r²SCAN predicts that Cu2GaAlS4 (space group I-4) has a ΔHf of -0.8 eV/atom.
r²SCAN gives ScNiSn (space group P-62m) a total magnetic moment per atom of 0.0 μB per atom.
r²SCAN predicts that Sr4CoO5 (space group Pmmn) has a ΔHf of -2.6 eV/atom.
r²SCAN+D4 predicts that ZnCN2 (space group I-42d) has a total magnetic moment per atom of 0.0 μB per atom.
r²SCAN+D4 predicts that PH2I2 (space group C2) has a ΔHf of -0.1 eV/atom.
r²SCAN gives La2Pd2Sn (space group P4/mbm) a calculated VBM–CBM gap of 0.0 eV.
r²SCAN+U predicts that Li5V3Te7O30 (space group P1) has a density ρ of 5.41 g/cm^3 and a decomposition energy (negative if stable) of 59 meV atom⁻¹.
r²SCAN gives NaCa2Si3O8(OH) (space group P-1) a calculated min. direct gap of 5.70 eV.
r²SCAN+rVV10 gives In(TeO3)F (space group P21/c) a density ρ of 6.16 g/cm^3, a decomposition energy (negative if stable) of 13 meV atom⁻¹ and an energy of cohesion of 4.19 eV/atom.
r²SCAN+rVV10 gives RbLuMg3Se5 (space group R3m) a density ρ of 4.44 g/cm^3, a decomposition energy (negative if stable) of 19 meV atom⁻¹ and an energy of cohesion of 4.09 eV/atom.
r²SCAN predicts that zircon-type LuVO4 (space group I41/amd) has a ΔHf of -3.2 eV/atom.
PET-OMat corrected by r²SCAN, by heating in classical dynamics gives Ba3Er4O9 (space group R32) a transition temperature Ttr for the first symmetry change of the mean structure (MD, DFT-corrected interatomic potential) of 112 K.
r²SCAN gives CaAcF5 (space group P4/mmm) a ΔHf of -4.4 eV/atom.
r²SCAN+U predicts that NiAlF5 (space group Immm) has a density ρ of 3.78 g/cm^3 and a decomposition energy (negative if stable) of 66 meV atom⁻¹.
r²SCAN0 predicts that Ni2In-type SrF2 has a calculated VBM–CBM gap of 9.7 eV.
r²SCAN+rVV10 gives VReO6 (space group P1) a total magnetic moment per atom of 0.0 μB per atom.